compound	space group	system	method	remark	result
wurtzite-derived beta-CuGaO2	-	-2.4% uniaxial strain along [001], other dimensions held	CAM-B3LYP	-	onset of strong absorption (10 per μm) 4.531 eV; reflectance at 589 nm 9.845 %; refractive index at 589 nm 1.915; extinction coefficient at 589 nm 0.000; refractive index at 193 nm 2.028; extinction coefficient at 193 nm 0.473
rutile MoO2	P42/mnm	+1.5% biaxial strain in the (110) plane	DFT (LDA)	doubtful: the run may have ended in a false, metastable or unconverged electronic or spin state	net magnetic moment 0.00 μB per atom